Calculated properties

DD-r²SCAN run on Si, pair made of substitutional indium and the sodium interstitial (In_{Si}–Na_{i}), in its lowest form at each charge finished: P_min (q = 0), lowest principal value of the elastic dipole tensor Pij (P > 0 for expansion) = 14.4 eV, intermediate eigenvalue of the elastic dipole tensor in charge state 0 (positive for lattice expansion) = 14.4 eV, maximum eigenvalue of the elastic dipole tensor Pij for q = 0 (positive = expansive) = 16.8 eV
LAK + defect scattering theory run on Al3Zr (I4/mmm, tetragonal), silicon-on-zirconium substitution (Si_{Zr}), D023 structure (remark: not checked against measurements) finished: direction-averaged residual resistivity per atomic percent in the dilute limit = 23.5 μΩ cm per at.%
HSE06 on r²SCAN geometries run on indium gallium oxide (amorphous, 3 In per 1 Ga), H atom (of a hydroxyl; nearest O at 1.021 and 1.50 Å; its O has Ga at 1.92 Å (which has 5 O), In at 2.14 Å (6 O), In at 2.25 Å (6 O)) at interstitial H (charge +1; as a hydroxyl; nearest metals Ga at 2.4 Å, In at 2.5 Å, Ga at 2.5 Å, In at 2.5 Å and In at 2.6 Å) (remark: such values missed their lab check, which had only other elements; a learned potential made the glass; the structure isn't a minimum in HSE06) finished: NQCC C_Q for ²H = 0.141 MHz, EFG asymmetry parameter η = 0.03
HSE06 on r²SCAN+rVV10 geometries run on non-polar orthorhombic (Pbcn) HfO2 with Y on 6.25% of the cation sites, compensating vacancies on 1.56% of the O sites and uncompensated vacancies on 1.56% of the O sites, stress-free, one quasi-random Hf30Y2O62 cell (remark: not checked against measurements; an electronic state is unsure) finished: E − E_Pca2_1 = 29.1 meV per formula unit
scalar-relativistic LDA run on an isolated pair of neutral S and Ni atoms, lowest electronic state found, relative to the separate atoms (remark: not checked against measurements) finished: pair potential V(r) at r = 1.1 Å = 29.68 eV, pair potential V(r) at r = 1.2 Å = 16.37 eV, pair potential V(r) at r = 1.3 Å = 7.808 eV, pair potential V(r) at r = 1.4 Å = 2.266 eV, pair potential V(r) at r = 1.5 Å = -1.245 eV, pair potential V(r) at r = 1.6 Å = -3.376 eV
scalar-relativistic r²SCAN run on single gas-phase pair of neutral Na and I atoms, lowest electronic state found, positive if the I end is positive finished: dipole at 1.8 Å internuclear separation = -5.93 D, dipole at 2 Å internuclear separation = -6.61 D, dipole at 2.2 Å internuclear separation = -7.23 D
r2SCAN meta-GGA run on amorphous In-Ga-Zn oxide (In:Ga:Zn = 4:2:3), O atom (bonded to 2 Ga and 1 Zn; 3.86 Å from the defect) at interstitial H (charge -1; as a hydroxyl; nearest metals Zn at 2.4 Å, Ga at 2.5 Å, Zn at 3.0 Å, In at 3.2 Å and Ga at 3.3 Å) (remark: such values missed their lab check; a learned potential made the glass; it may ionize in a larger cell; metals trap two of the electrons, and in HSE06 such forms are almost never as stable as charge +1; includes a lasting rearrangement of the glass) finished: ¹⁷O quadrupolar coupling constant C_Q = 5.80 MHz, EFG asymmetry parameter η = 0.54
ωB97X-D3(BJ) run on gaseous GaS⁻, singlet, anion of: gallium monosulfide finished: vibrational zero-point energy = 0.030 eV, harmonic vibrational frequency = 480 cm⁻¹
RPBE on r²SCAN geometries run on Rh (Fm-3m, cubic), Rh-site W at the energy barrier top for 1/6[11-2] shear on (111) (remark: not checked against measurements) finished: ΔE_seg (site adjacent to the fault plane, nearest position, negative = segregation favored) = 0.077 eV, segregation energy at the lowest-energy site near the fault (negative = bound) = -0.125 eV
harmonic transition-state theory on rev-vdW-DF2 run on ALD surface step N2H4* + Cl* → NH2NH* + HCl* on Mo(110) with 8.9 nm⁻² of preadsorbed Cl, 1.12 nm² cell (remark: this method missed its lab check on clean surfaces' barriers; the layer rearranges into a higher form than its reference, and a lower one may exist; the barrier may be too high, as the path starts above the reactants' lowest state) finished: log10(kf/s⁻¹) at 200 °C, per site at unit coverages = 7.2, log10(kf/s⁻¹) at 300 °C, per site at unit coverages = 8.5, log10(kf/s⁻¹) at 400 °C, per site at unit coverages = 9.4, log10 of the backward rate constant in site⁻¹ s⁻¹ at 300 °C and unit coverages = 6.2
rev-vdW-DF2//r²SCAN+rVV10 run on otherwise H-covered 4H-SiC(000-1) with bilayer steps, reaction SiCl3CH3(g) → SiCl2CH3* + Cl* (dissociative adsorption; SiCl2CH3 goes to the C atom and Cl to the Si atom) at an atom of a step's edge and a top atom bonded to it (bare Si and bare C), 2.62 nm² cell (remark: not checked against measurements) finished: adsorption energy prior to reaction, negative for binding = -0.52 eV, reaction energy relative to the separated reactants = -3.08 eV
rev-vdW-DF2//r²SCAN+rVV10 run on pristine TiN(100), reaction [C2H3O2]* + MoOF4 → F* + [C2H3O2]MoOF3* at a full inhibitor layer of acetic acid (bound by AcOH → C2H3O2* + ½ H2; 5.6 per nm²), 1.78 nm² cell (remark: not checked against measurements; its electronic state is in doubt; the adsorbed precursor is ionized, so this holds only at about one per cell) finished: activation energy Ea referenced to the adsorbed state = 0.75 eV
a mean-field microkinetic model on r²SCAN+rVV10//rev-vdW-DF2 (worse than guessing on published processes) run on Ir deposition on an Ir(111) substrate by thermal ALD with sequential exposures to IrCl(CO)3 and then CH3CH(CH3)OH, doses: 10 Pa for 2 s then 100 Pa for 10 s, with 5 s purges (remark: this model missed its lab check; the model has no sink for the precursor's carbon, so any that stays limits growth; unlimited, CVD-like growth from an endless supply of gas; growth may be false, as it's under a layer whose volatility is assumed) finished: net areal density of Ir atoms added per cycle at 300 °C = 3.3 atoms/nm²
HSE06 hybrid DFT run on substitutional Cl at one Se site next to a vacant Se site in the same Se plane of freestanding single-layer 2H-WSe2 (remark: not checked against measurements) finished: ΔHf(q = 0) vs Cl2 gas and solid Se = 3.84 eV
RPBE//rev-vdW-DF2 run on SiH2Br(ads) on hex. MoSi2(10-11) (Si-term.) (remark: the same calculation in rev-vdW-DF2 missed its lab check; some starts fell apart, so it may be short-lived) finished: reaction energy to form it from the gases SiH4, HBr and H2 = -0.72 eV
r2SCAN meta-GGA run on a-In–Ga–Zn–O with cation ratio In:Ga:Zn = 1:1:4, O atom (bonded to 1 Ga and 3 Zn; 3.67 Å from the defect) at an O vacancy holding one H (charge -1; as H on metal; the missing O was bonded to 1 In and 3 Zn; nearest metals Ga at 1.5 Å, In at 1.8 Å, Zn at 2.5 Å, Zn at 2.6 Å and Zn at 3.3 Å) (remark: not checked against measurements; a learned potential made the glass; metals trap two of the electrons, and in HSE06 such forms are almost never as stable as charge +1; without the cell's charged background, about 0.2 eV higher per unit of positive charge; with the core hole its sign may differ) finished: O 1s XPS binding energy shift (initial-state approximation) referenced to the mean of all O sites in the defect-free film = -0.84 eV, initial-state oxygen 1s core-electron binding energy minus that of the same atom without the defect = -0.45 eV
RPBE on r²SCAN geometries run on TaSi2 (P6222, hexagonal), Si_Ta at the (0001) stacking fault, with a shift of 1/6[2-1-10] (remark: not checked against measurements; a lower structure may be missing) finished: ΔE_seg (site adjacent to the fault plane, nearest position, negative = segregation favored) = -0.041 eV
r2SCAN meta-GGA run on Σ3 (110) twist grain boundary in bcc Fe (remark: this method missed its lab check; r2SCAN probably overstates its magnetism) finished: interfacial energy of the grain boundary = 0.307 J/m2, ΔV/A = 0.07 Å
PBE0-D3(BJ)//ωB97X-D3(BJ) run on the gas-phase dissociative ionization e⁻ + AcOMe → CH3OC(O)CH2 + H⁺ + 2 e⁻, parent molecule: methyl acetate finished: thermodynamic threshold (T = 0 K) = 17.67 eV
r2SCAN meta-GGA run on O at the (20-21)[1-210] symmetric tilt grain boundary of hcp Ru, substituting on the most open Ru site, one solute atom per 0.72 nm² (remark: this method missed its lab check) finished: solute binding energy relative to an interstitial site in bulk Ru, negative if bound = -0.04 eV
PBEsol + dilute-defect thermodynamics with r²SCAN vibrations run on LuSi (Cmcm, orthorhombic), lutetium-on-silicon antisite (Lu_{Si}) (remark: not checked against measurements) finished: log₁₀ of the thermal-equilibrium defect concentration per lattice site at 400 °C at exact stoichiometry = -32.2, log10 of the equilibrium defect site fraction (per lattice site) at 400 °C, 0.2 at.% Lu excess = -4.5, log10 of the equilibrium defect site fraction (per lattice site) at 400 °C, 0.2 at.% Si excess = -46.8
r²SCAN ΔSCF run on monoclinic HfO2 (P21/c), Au on Hf's site, charge +1, atom: Au with 6 O at 1.97 to 2.11 Å, part of the defect (remark: such values missed their lab check, which had only other elements; the frozen core may make Au's shifts too large) finished: initial-state contribution to the Au 4f core-level shift relative to substitutional Au on the Hf site in charge state -3 = 6.14 eV
r²SCAN+rVV10 run on dried amorphous SiO2 surface exposing strained Si sites (free OH density 1.4 nm⁻²), reaction Ru(tmm)(CO)3 → Ru(tmm)(CO)2* + CO (Ru(tmm)(CO)3 = tricarbonyl(trimethylenemethane)ruthenium) at a full inhibitor layer of aniline (bound by aniline → C6H6N* + H*; 1.4 per nm²), 1.45 nm² cell (remark: not checked against measurements; an unconfirmed saddle; one patch of a glass that a learned potential made; the slab has a lower form) finished: ETS − E(separated reactants) = 1.14 eV, activation energy Ea referenced to the adsorbed state = 1.82 eV, ETS(inhibited) − ETS(uninhibited), each at its best site = 0.00 eV
PBEsol ΔSCF on r²SCAN+rVV10 geometries run on pristine NiAl(110), C atom (bonded to H, N and 2 C; one of 2 alike) of intact adsorbed SiH3(NiPr2), coverage 1.08 per nm² (remark: not checked against measurements; partly dissociated, with a bond stretched by over 18%; the hole is probably overscreened in this small cell) finished: core-level C 1s binding-energy shift (relative to C bonded to H, N and 2 C in gaseous SiH3(NiPr2), after adding the adsorbate-free surface's work function) = -0.90 eV
ωB97M-V/SMD//B3LYP-D4 run on the fourth transition state in the aqueous cleavage of the Si-N bond of SiH2(NH2)-NHSiH3 (a cluster model of hydrogen-rich nitride or polysilazane) by F⁻, 3 further explicit waters, etchant at 1 mol/L, associative path; at this point: H transfer finished: Si-N Wiberg bond order (bond to the leaving group) = 0.48, IAO-derived charge of the silicon center = 1.31 e, IAO charge q(N) of the leaving atom = -1.04 e
r2SCAN meta-GGA run on indium zinc oxide (amorphous, 2 In per 1 Zn), O atom (neighbours Zn at 1.98 Å (which has 3 O), Zn at 2.09 Å (5 O), In at 2.20 Å (6 O), In at 2.23 Å (5 O); 2.45 Å from the defect) at an O vacancy (charge 0; the missing O was bonded to 3 In and 1 Zn; nearest metals In at 1.7 Å, Zn at 1.8 Å, In at 2.2 Å, In at 3.0 Å and In at 3.3 Å) (remark: not checked against measurements; a learned potential made the glass; it may ionize in a larger cell; with the core hole its sign may differ) finished: O 1s XPS binding energy shift (initial-state approximation) referenced to the mean of all O sites in the defect-free film = 0.13 eV, initial-state oxygen 1s core-electron binding energy minus that of the same atom without the defect = 0.32 eV
r2SCAN meta-GGA run on vacant O site in amorphous In–Zn oxide (In:Zn = 1:2), 156-atom sample no. 5 (remark: a learned potential made the glass; not checked against measurements) finished: long-range migration barrier from the lowest-energy site, charge state +2 = 1.03 eV
HSE06 hybrid DFT run on extra H atom at an interstitial site near the amorphous HfO2/amorphous InGaZn4O7 interface, 5.8 Å into the amorphous InGaZn4O7 from interface 1, bonded to 1 O at charge +1, bonded to 1 In at charge -1 (remark: one site in one model) finished: total spin moment in charge state +1 = 0.00 μB, shortest bond distance from the H atom, to a neighbouring O, charge state +1 = 0.969 Å, IAO charge of the H atom, charge state +1 = 0.37 e
LDA on r²SCAN+rVV10 geometries run on free-standing (101) slab of tetragonal (P42/nmc) Hf0.5Zr0.5O2 with 2 cation layers, indexed on a 3.6 × 3.6 × 5.2 Å cell, Hf and Zr in alternate planes, with 4 H2O taken up on each face per 45 Å² cell (remark: not checked against measurements; sensitive to the arrangement of H) finished: magnitude of the vacuum potential step across the slab = 0.02 eV
r2SCAN meta-GGA run on monoclinic Ga2O3, pair made of a nitrogen-on-oxygen substitution and a vacant oxygen site (N_{O}–Va_{O}), charge +1, on the Ga site with 4 O at 1.84 to 1.87 Å, the O site with 4 Ga at 1.87 to 2.08 Å and the O site with 4 Ga at 1.87 to 2.08 Å (remark: such values missed their lab check) finished: initial-state O 1s ΔBE referenced to the defect-free host (1 atom, distance to defect center 3.3 Å, algebraic minimum over 2 nonequivalent sites at that distance) = 0.47 eV, initial-state chemical shift of the oxygen 1s binding energy, referenced to the perfect lattice, for the atom with the higher value of 2 distinct kinds lying 3.3 Å from the centre of the defect = 0.54 eV, initial-state O 1s core-level binding energy shift relative to the pristine crystal for an atom 4.1 Å from the defect center = 1.07 eV, initial-state O 1s core-level binding energy shift relative to the pristine crystal for an atom 4.4 Å from the defect center = 0.46 eV
a collision-limit estimate on PBE0-D3(BJ) with Lindemann falloff run on gas-phase reaction CH3NC(CH3)NCO → CH3NC(CH3)N + CO (remark: not checked against measurements; a species has a lower, rearranged form; the products need a change of spin) finished: upper-limit log10 k (k in s⁻¹) at 300 °C with 100 Pa of N2 as bath gas = -11.4
ωB97M-V/SMD//B3LYP-D4 run on the aqueous oxidation of the Ge-Si bond of Ge(SiH3)(OH)2-SiH3 (a cluster model of SiGe) by HO2⁻, 1 further explicit water, etchant at 1 mol/L, multistep oxidation (remark: this method missed its lab check; with so few waters the separated reactants lie too high, so the etchant seems too reactive; ωB97M-V's barriers for Ge and SiGe are far above those from measured etch rates) finished: activation free energy at 25 °C (largest rise from the reactants or any earlier minimum) = 38.1 kJ/mol, log10 of the per-bond transition state theory rate in s⁻¹ at 25 °C in 1 M etchant = 6.1